DFT results

Formula; System; Functional; Remark; Result
V_O + N near the interface of a-HfO2 on a-In3GaZn2O8; 0.1 Å into the amorphous HfO2 from interface 1; HSE06; "one site in one model; a metastable level; this method missed its lab check"; "thermodynamic charge-state transition energy (+2/+1) measured from the valence band top of amorphous In3GaZn2O8 1.12 eV; thermodynamic charge-state transition energy (+1/0) measured from the valence band top of amorphous In3GaZn2O8 2.04 eV; thermodynamic charge-state transition energy (0/-1) measured from the valence band top of amorphous In3GaZn2O8 1.54 eV"
V_O defect in the interface region of a-Al2O3 on a-In3GaZn2O8; 0.6 Å into the amorphous In3GaZn2O8 from interface 2, at a site bonded to 1 Al + 1 Ga + 1 In; HSE06; "one site in one model; one charge is only metastable; the glass itself may hold the carrier; this method missed its lab check"; "thermodynamic charge-state transition energy (+1/0) measured from the valence band top of amorphous In3GaZn2O8 2.29 eV; trap level (+1/0) below E_C of a-In3GaZn2O8 -0.02 eV; thermodynamic charge-state transition energy (+1/0) measured from the valence band top of amorphous Al2O3 2.80 eV; trap level (+1/0) below E_C of a-Al2O3 2.64 eV"